First-principles data

Calculations on TiVRh (space group P2/c) (+3% biaxial strain in the (001) plane) with HSE06 yield a mean density of states in a window of roughly ±0.4 eV centred on EF of 0.633 states/eV per atom, a strain energy of 22.12 meV/atom and an average in-plane normal stress (+ tensile, − compressive) of 8.085 GPa. Calculations on Na₂CsAs (space group No. 160) with HSE06 yield a calculated Eg^dir of 0.526 eV. When unstrained SnZnSb2 (chalcopyrite, I-42d) is measured, the band gap is 0.4 eV (298 K). With LDA, we obtain for chalcopyrite SnZnSb₂ (uniaxial [110] strain of +2.4%, laterally clamped) a calculated energy gap of 0.00 eV. With PBEsol, we obtain for NbVPt14 (space group P-1) (remark: without LO-TO splitting) a highest Γ-point phonon frequency of 218 1/cm.